## the aqueous cleavage of the Si-N bond of Si(OH)2F-NHSiH3 (a cluster model of silicon nitride) by acid hydrolysis with H3O⁺, 3 further explicit waters, etchant at 1 mol/L, associative path
ωB97M-V/C-PCM//B3LYP-D4 results
remark: this method missed its lab check; the change with temperature is unreliable; ωB97M-V's Si-N barriers are far below those from measured etch rates
log10 of the Eyring rate per bond in s⁻¹ (80 °C, 1 mol/L of etchant): 5.7
log10 of the Eyring rate per bond in s⁻¹ (160 °C, 1 mol/L of etchant): 5.2

## cleavage of the Ga–P bond by HF in water for the Ga(OH)2(H2O)-PH2 cluster model of GaP, 2 additional explicit water molecules, 1 M etchant, pathway in which the metal first binds the incoming group
DLPNO-CCSD(T)/CBS//B3LYP-D4 plus ωB97M-V/SMD solvation results
remark: this method missed its lab check; the change with temperature is unreliable; the metal has fewer neighbors than in many solids, so may react far more easily than its film; the metal may hold too few waters; ωB97M-V's barriers on metals are below measured ones
log10 of the Eyring rate per bond in s⁻¹ (80 °C, 1 mol/L of etchant): 2.1

## aqueous cleavage of the Si-H bond of Si(SiH3)3-H (a cluster model of silicon) by F⁻ with NH4⁺, 3 extra explicit H2O, [preassociated etchant] = 1 M, associative mechanism
ωB97M-V/C-PCM//B3LYP-D4 results
remark: this method missed its lab check; the change with temperature is unreliable
log10 of the Eyring rate per bond in s⁻¹ (80 °C, 1 mol/L of preassociated etchant): -3.8

## the aqueous cleavage of the In-N bond of In(OH)F(H2O)-NHIn(OH)2(H2O) (a cluster model of InN) by HF with H3O⁺, 3 further explicit waters, etchant at 1 mol/L, its parts already together, a path on which the metal first binds the new group
r2SCAN-D4/SMD//B3LYP-D4 results
remark: this method missed its lab check; the change with temperature is unreliable; the metal has fewer neighbors than in many solids, so may react far more easily than its film; the metal may hold too few waters; ωB97M-V's barriers on metals are below measured ones; forms with a further bridge, which can be much lower, were left out
log10 of the Eyring rate per bond in s⁻¹ (80 °C, 1 mol/L of preassociated etchant): 1.0

## the aqueous cleavage of the Si-N bond of Si(NH2)F2-NHSiH3 (a cluster model of silicon nitride) by water, 3 further explicit waters, in pure water, associative path
PBE0-D3(BJ)/SMD//B3LYP-D4 results
remark: this method missed its lab check; the change with temperature is unreliable; probably overstates the barrier, as another protonated group would leave first; another path, with a much lower barrier, may be taken instead; ωB97M-V's Si-N barriers are far below those from measured etch rates
log10 of the Eyring rate per bond in s⁻¹ (80 °C, in pure water): 4.6
log10 of the Eyring rate per bond in s⁻¹ (160 °C, in pure water): 5.7

## water-induced Ge–Si bond scission in aqueous GeH(SiH3)2-SiH3 (a molecular model of SiGe), neat H₂O, direct path not via an adduct, 3 added explicit H₂O
ωB97M-V/C-PCM//B3LYP-D4 results
remark: this method missed its lab check; the change with temperature is unreliable; ωB97M-V's barriers for Ge and SiGe are far above those from measured etch rates
log10 of the Eyring rate per bond in s⁻¹ (80 °C, in pure water): -20.3
log10 of the Eyring rate per bond in s⁻¹ (160 °C, in pure water): -15.5

## water-induced Si–O bond scission in aqueous Si(OH)3-OSi(OH)3 (a molecular model of SiO2), associative reaction in pure water with 3 more waters included explicitly
DLPNO-CCSD(T)/CBS//B3LYP-D4 plus ωB97M-V/SMD solvation results
remark: this method missed its lab check; the change with temperature is unreliable
log10 of the Eyring rate per bond in s⁻¹ (80 °C, in pure water): -2.5
log10 of the Eyring rate per bond in s⁻¹ (160 °C, in pure water): -1.6

## the aqueous cleavage of the Si-H bond of Si(SiH3)3-H (a cluster model of silicon) by HF, 3 further explicit waters, etchant at 1 mol/L, direct path with no adduct
LC-ωPBE-D3(BJ)/SMD//B3LYP-D4 results
remark: this method missed its lab check; the change with temperature is unreliable
log10 of the Eyring rate per bond in s⁻¹ (80 °C, 1 mol/L of etchant): -4.8

## Si–O bond scission by HF2⁻(aq) in the As-doped oxide cluster model SiF3-OAs(OH)2, 3 added explicit waters, c(etchant) = 1 mol/L, along the associative path
ωB97M-V/C-PCM//B3LYP-D4 results
remark: this method missed its lab check; the change with temperature is unreliable
log10 of the Eyring rate per bond in s⁻¹ (80 °C, 1 mol/L of etchant): 7.3

## water-induced Si–O bond scission in aqueous Si(OH)3-OSiH3 (a molecular model of SiO2), associative reaction in pure water with 4 more waters included explicitly
r2SCAN-D4/SMD//B3LYP-D4 results
remark: this method missed its lab check; the change with temperature is unreliable
log10 of the Eyring rate per bond in s⁻¹ (80 °C, in pure water): 0.9
log10 of the Eyring rate per bond in s⁻¹ (160 °C, in pure water): 1.0

## Ti–O bond cleavage in the titanium silicate cluster model Ti(OH)3–OSi(OH)3 by aqueous H2O2 with the reagent's O–O bond left intact, 3 additional explicit water molecules, 1 M etchant, pathway in which the metal first binds the incoming group
r2SCAN-D4/SMD//B3LYP-D4 results
remark: this method missed its lab check; the change with temperature is unreliable; a lower path may exist; the metal has fewer neighbors than in many solids, so may react far more easily than its film; the metal may hold too few waters; ωB97M-V's barriers on metals are below measured ones; forms with a further bridge, which can be much lower, were left out
log10 of the Eyring rate per bond in s⁻¹ (80 °C, 1 mol/L of etchant): 6.0

## water attack with Si–N bond rupture, facilitated by H3PO4 in aqueous solution, on Si(OH)-NH at a corner of the Si4(NH)6 cage (a silicon nitride cluster with H on all other corners), 3 added explicit waters, c(etchant) = 1 mol/L, along the associative path
r2SCAN-D4/SMD//B3LYP-D4 results
remark: this method missed its lab check; the change with temperature is unreliable; ωB97M-V's Si-N barriers are far below those from measured etch rates
log10 of the Eyring rate per bond in s⁻¹ (80 °C, 1 mol/L of etchant): 5.0
log10 of the Eyring rate per bond in s⁻¹ (160 °C, 1 mol/L of etchant): 6.4

## aqueous cleavage of the Zn-O bond of Zn(OH)(H2O)2-OGa(OH)2(H2O) (a cluster model of an oxide of In, Ga, Zn or Sn, such as IGZO or ITO) by acid hydrolysis with H3O⁺, 3 additional explicit water molecules, 1 M etchant, hydrolysis
ωB97M-V/C-PCM//B3LYP-D4 results
remark: this method missed its lab check; the change with temperature is unreliable; the metal has fewer neighbors than in many solids, so may react far more easily than its film; the metal may hold too few waters; ωB97M-V's barriers on metals are below measured ones; forms with a further bridge, which can be much lower, were left out
log10 of the Eyring rate per bond in s⁻¹ (80 °C, 1 mol/L of etchant): 9.2
log10 of the Eyring rate per bond in s⁻¹ (160 °C, 1 mol/L of etchant): 9.8

## aqueous-phase reaction in which peroxyacetic acid oxidizes the Ge-Ge bond of the germanium model cluster Ge(OH)3-GeH3, 3 extra explicit H2O, [etchant] = 1 M, multistep oxidation pathway
PBE0-D3(BJ)/SMD//B3LYP-D4 results
remark: this method missed its lab check; the change with temperature is unreliable; ωB97M-V's barriers for Ge and SiGe are far above those from measured etch rates
log10 of the Eyring rate per bond in s⁻¹ (80 °C, 1 mol/L of etchant): -3.6

## aqueous cleavage of the Ge-Ge bond of GeH2(GeH3)-GeH3 (a cluster model of germanium) by HO2⁻ (keeping its O-O bond), extra explicit H2O: 3, etchant: 1 mol/L, pathway: direct, no adduct
PBE0-D3(BJ)/SMD//B3LYP-D4 results
remark: this method missed its lab check; the change with temperature is unreliable; ωB97M-V's barriers for Ge and SiGe are far above those from measured etch rates
log10 of the Eyring rate per bond in s⁻¹ (80 °C, 1 mol/L of etchant): -4.2

## oxidation of the In–As bond in the InAs cluster model In(OH)2(H2O)-AsH2 by HO2⁻ in water, 3 extra explicit H2O, [etchant] = 1 M, multistep oxidation pathway
PBE0-D3(BJ)/SMD//B3LYP-D4 results
remark: this method missed its lab check; the change with temperature is unreliable; the metal has fewer neighbors than in many solids, so may react far more easily than its film; the metal may hold too few waters; ωB97M-V's barriers on metals are below measured ones
log10 of the Eyring rate per bond in s⁻¹ (80 °C, 1 mol/L of etchant): -0.8

## aqueous cleavage of the Si-O bond of Si(CH3)(OH)2-OSiH3 (a cluster model of a low-k organosilicate) by HO2⁻ (keeping its O-O bond), 3 added explicit waters, c(etchant) = 1 mol/L, along the associative path
r2SCAN-D4/SMD//B3LYP-D4 results
remark: this method missed its lab check; the change with temperature is unreliable
log10 of the Eyring rate per bond in s⁻¹ (80 °C, 1 mol/L of etchant): 3.5

## the aqueous cleavage of the Si-O bond of Si(OH)2F-OSi(OH)3 (a cluster model of SiO2) by HF with HCl, 3 further explicit waters, etchant at 1 mol/L, its parts already together, associative path
PBE0-D3(BJ)/SMD//B3LYP-D4 results
remark: this method missed its lab check; the change with temperature is unreliable
log10 of the Eyring rate per bond in s⁻¹ (80 °C, 1 mol/L of preassociated etchant): 5.6

## the aqueous cleavage of the Ge-N bond of Ge(OH)3-NHGe(OH)3 (a cluster model of the oxidised surface of a nitride of Ge) by H3PO4, 3 further explicit waters, etchant at 1 mol/L, associative path
ωB97M-V/C-PCM//B3LYP-D4 results
remark: this method missed its lab check; the change with temperature is unreliable
log10 of the Eyring rate per bond in s⁻¹ (80 °C, 1 mol/L of etchant): 6.6
log10 of the Eyring rate per bond in s⁻¹ (160 °C, 1 mol/L of etchant): 5.5

## Si-N cleavage reaction in the SiN_x wet etch by aqueous H3PO4 (model cluster Si(NHSiH3)F2-NHSiH3), 3 added explicit waters, c(etchant) = 1 mol/L, along the associative path
PBE0-D3(BJ)/SMD//B3LYP-D4 results
remark: this method missed its lab check; the change with temperature is unreliable; ωB97M-V's Si-N barriers are far below those from measured etch rates
log10 of the Eyring rate per bond in s⁻¹ (80 °C, 1 mol/L of etchant): 6.1
log10 of the Eyring rate per bond in s⁻¹ (160 °C, 1 mol/L of etchant): 5.4

## Si–Si scission by HF2⁻(aq) at SiF-Si in the Si(100) cluster model (dimer backbond, H-terminated Si9 cage), 3 added explicit waters, c(etchant) = 1 mol/L, along the associative path
PBE0-D3(BJ)/SMD//B3LYP-D4 results
remark: this method missed its lab check; the change with temperature is unreliable; rough, as its top isn't a saddle; B3LYP-D4 and ωB97M-V disagree, so the saddle may be misplaced
log10 of the Eyring rate per bond in s⁻¹ (80 °C, 1 mol/L of etchant): -1.0

## aqueous cleavage of the Si-O bond of Si(C2H5)(OH)2-OSiH3 (a cluster model of a low-k film or a silane's monolayer) by HF with H3O⁺, 3 extra explicit H2O, [preassociated etchant] = 1 M, associative mechanism
r2SCAN-D4/SMD//B3LYP-D4 results
remark: this method missed its lab check; the change with temperature is unreliable
log10 of the Eyring rate per bond in s⁻¹ (80 °C, 1 mol/L of preassociated etchant): 2.3

## aqueous scission of the germanium–oxygen bond in GeCl(OH)2-OGeH3 (a molecular model for GeO2) by HF in the presence of H3O⁺, 3 extra explicit H2O, [preassociated etchant] = 1 M, associative mechanism
r2SCAN-D4/SMD//B3LYP-D4 results
remark: this method missed its lab check; the change with temperature is unreliable
log10 of the Eyring rate per bond in s⁻¹ (80 °C, 1 mol/L of preassociated etchant): 5.9

## hydrolysis of the B–F bond in [B(OH)2F–F]⁻ by H2O in aqueous solution, 3 further explicit waters, in pure water, dissociative path
DLPNO-CCSD(T)/CBS//B3LYP-D4 plus ωB97M-V/SMD solvation results
remark: this method missed its lab check; the change with temperature is unreliable
log10 of the Eyring rate per bond in s⁻¹ (80 °C, in pure water): 2.0
log10 of the Eyring rate per bond in s⁻¹ (160 °C, in pure water): 2.6

## Zn(OH)(H2O)2-OIn(OH)2(H2O) + HF2⁻ reaction in water (Zn-O cleavage, cluster model of In, Ga, Zn or Sn oxide, e.g. IGZO, ITO), 3 additional explicit water molecules, 1 M etchant, pathway in which the metal first binds the incoming group
PBE0-D3(BJ)/SMD//B3LYP-D4 results
remark: this method missed its lab check; the change with temperature is unreliable; the metal has fewer neighbors than in many solids, so may react far more easily than its film; the metal may hold too few waters; ωB97M-V's barriers on metals are below measured ones; forms with a further bridge, which can be much lower, were left out
log10 of the Eyring rate per bond in s⁻¹ (80 °C, 1 mol/L of etchant): 7.0

## the aqueous oxidation of the Ge-H bond of GeH(GeH3)F-H (a cluster model of germanium) by HO2⁻, 3 further explicit waters, etchant at 1 mol/L, multistep oxidation
LC-ωPBE-D3(BJ)/SMD//B3LYP-D4 results
remark: this method missed its lab check; the change with temperature is unreliable; ωB97M-V's barriers for Ge and SiGe are far above those from measured etch rates
log10 of the Eyring rate per bond in s⁻¹ (80 °C, 1 mol/L of etchant): -8.7

## aqueous GeF3-H + F⁻ reaction (Ge–H scission), 3 added explicit waters, c(etchant) = 1 mol/L, along the associative path
DLPNO-CCSD(T)/CBS//B3LYP-D4 plus ωB97M-V/SMD solvation results
remark: this method missed its lab check; the change with temperature is unreliable; ωB97M-V's barriers for Ge and SiGe are far above those from measured etch rates
log10 of the Eyring rate per bond in s⁻¹ (80 °C, 1 mol/L of etchant): -3.4

## aqueous-phase HF attack that cleaves the Al–O bond of the Al-silicate model cluster Al(OH)2(H2O)-OSi(OH)3, 3 additional explicit water molecules, 1 M etchant, pathway in which the metal first binds the incoming group
DLPNO-CCSD(T)/CBS//B3LYP-D4 plus ωB97M-V/SMD solvation results
remark: this method missed its lab check; the change with temperature is unreliable; the metal has fewer neighbors than in many solids, so may react far more easily than its film; the metal may hold too few waters; ωB97M-V's barriers on metals are below measured ones; forms with a further bridge, which can be much lower, were left out
log10 of the Eyring rate per bond in s⁻¹ (80 °C, 1 mol/L of etchant): 5.9

## aqueous cleavage of the Si-O bond of Si(CH3)3-OSi(OH)3 (a cluster model of a silylated oxide or low-k film) by water (helped by HF), extra explicit H2O: 3, etchant: 1 mol/L, pathway: direct, no adduct
PBE0-D3(BJ)/SMD//B3LYP-D4 results
remark: this method missed its lab check; the change with temperature is unreliable
log10 of the Eyring rate per bond in s⁻¹ (80 °C, 1 mol/L of etchant): -5.0

## H2SO4-induced rupture of the Zn–O bond of Zn(OH)(H2O)2–OZn(OH)(H2O)2 in aqueous medium (cluster representing an oxide of In, Ga, Zn or Sn, like IGZO or ITO), via initial addition of the incoming ligand to the metal, 1 M etchant as a preformed complex, 3 added explicit waters
PBE0-D3(BJ)/SMD//B3LYP-D4 results
remark: this method missed its lab check; the change with temperature is unreliable; the metal has fewer neighbors than in many solids, so may react far more easily than its film; the metal may hold too few waters; ωB97M-V's barriers on metals are below measured ones; forms with a further bridge, which can be much lower, were left out
log10 of the Eyring rate per bond in s⁻¹ (80 °C, 1 mol/L of preassociated etchant): 8.1
log10 of the Eyring rate per bond in s⁻¹ (160 °C, 1 mol/L of preassociated etchant): 8.9

## Ge–Ge bond scission by HF2⁻ in water for the germanium model cluster GeH(OH)2–GeH3, 3 added explicit waters, c(etchant) = 1 mol/L, along the associative path
r2SCAN-D4/SMD//B3LYP-D4 results
remark: this method missed its lab check; the change with temperature is unreliable; ωB97M-V's barriers for Ge and SiGe are far above those from measured etch rates
log10 of the Eyring rate per bond in s⁻¹ (80 °C, 1 mol/L of etchant): -5.2

## aqueous cleavage of the Si-C bond of Si(OH)3-CH=CH2 (a cluster model of a low-k film, as made or after a plasma) by HF, 3 added explicit waters, c(etchant) = 1 mol/L, along the associative path
DLPNO-CCSD(T)/CBS//B3LYP-D4 plus ωB97M-V/SMD solvation results
remark: this method missed its lab check; the change with temperature is unreliable
log10 of the Eyring rate per bond in s⁻¹ (80 °C, 1 mol/L of etchant): -10.0